First-principles data

When n-type conduction in In2O3 (space group Pnma) is calculated with HSE06 + SOC, the S at carrier concentration 1e+18 cm⁻³ and T = 300 K is -266 μV K⁻¹, the S at carrier concentration 1e+19 cm⁻³ and T = 300 K is -101 μV K⁻¹ and the S at carrier concentration 1e+20 cm⁻³ and T = 300 K is -26 μV K⁻¹. We ran HSE06 + SOC on valence-band holes in AgCu2NbSe4 (space group P-42m) and found that its S at carrier concentration 1e+18 cm⁻³ and T = 300 K is 503 μV K⁻¹, its S at carrier concentration 1e+19 cm⁻³ and T = 300 K is 312 μV K⁻¹, its S at carrier concentration 1e+20 cm⁻³ and T = 300 K is 153 μV K⁻¹ and its S at carrier concentration 1e+21 cm⁻³ and T = 300 K is 50 μV K⁻¹. When n-type conduction in C3H4LiN7O (space group P-1) is calculated with r2SCAN + SOC, the S at carrier concentration 1e+18 cm⁻³ and T = 300 K is -581 μV K⁻¹, the S at carrier concentration 1e+19 cm⁻³ and T = 300 K is -384 μV K⁻¹, the S at carrier concentration 1e+20 cm⁻³ and T = 300 K is -195 μV K⁻¹ and the S at carrier concentration 1e+21 cm⁻³ and T = 300 K is -43 μV K⁻¹. We ran r2SCAN + SOC on holes in Ba3Si2B6O16 (space group P-1) (remark: The holes are so heavy that they may hop rather than move in bands, which the calculation assumes) and found that its S at carrier concentration 1e+18 cm⁻³ and T = 300 K is 763 μV K⁻¹, its S at carrier concentration 1e+19 cm⁻³ and T = 300 K is 565 μV K⁻¹, its S at carrier concentration 1e+20 cm⁻³ and T = 300 K is 368 μV K⁻¹ and its S at carrier concentration 1e+21 cm⁻³ and T = 300 K is 176 μV K⁻¹. We ran r2SCAN + SOC on valence-band holes in Ba2LuTaO6 (space group Fm-3m) and found that its S at carrier concentration 1e+18 cm⁻³ and T = 300 K is 707 μV K⁻¹, its S at carrier concentration 1e+19 cm⁻³ and T = 300 K is 509 μV K⁻¹, its S at carrier concentration 1e+20 cm⁻³ and T = 300 K is 312 μV K⁻¹ and its S at carrier concentration 1e+21 cm⁻³ and T = 300 K is 134 μV K⁻¹. We ran HSE06 + SOC on valence-band holes in CuInTiS4 (space group Imma) and found that its S at carrier concentration 1e+18 cm⁻³ and T = 300 K is 443 μV K⁻¹, its S at carrier concentration 1e+19 cm⁻³ and T = 300 K is 252 μV K⁻¹, its S at carrier concentration 1e+20 cm⁻³ and T = 300 K is 121 μV K⁻¹ and its S at carrier concentration 1e+21 cm⁻³ and T = 300 K is 78 μV K⁻¹. When holes in Te4O9 (space group R-3) is calculated with r2SCAN + SOC, the S at carrier concentration 1e+18 cm⁻³ and T = 300 K is 713 μV K⁻¹, the S at carrier concentration 1e+19 cm⁻³ and T = 300 K is 515 μV K⁻¹, the S at carrier concentration 1e+20 cm⁻³ and T = 300 K is 318 μV K⁻¹ and the S at carrier concentration 1e+21 cm⁻³ and T = 300 K is 134 μV K⁻¹. We ran r2SCAN + SOC on valence-band holes in Zn2TeSe (space group Cm) and found that its S at carrier concentration 1e+18 cm⁻³ and T = 300 K is 402 μV K⁻¹, its S at carrier concentration 1e+19 cm⁻³ and T = 300 K is 220 μV K⁻¹, its S at carrier concentration 1e+20 cm⁻³ and T = 300 K is 99 μV K⁻¹ and its S at carrier concentration 1e+21 cm⁻³ and T = 300 K is 38 μV K⁻¹.